## CoZn3 in I4/mmm, no. 139
HSE06 results
remark: doubtful: a missing or small moment may come from starting with too little spin, or none
lowest zone-centre optic mode frequency (negative when imaginary): 134.1 1/cm

## AgC2N3 in Pnma, -1% biaxial strain in the (001) plane
PBEsol results
lowest zone-centre optic mode frequency (negative when imaginary): -38.06 1/cm
orientationally averaged electronic relative permittivity ε_r,∞: 3.706
orientationally averaged refractive index in the long-wavelength limit: 1.925